Computed values

defect chalcopyrite zinc indium selenide by DFT (PBEsol) -> structural energy difference relative to the Aem2 form -10.19 meV per atom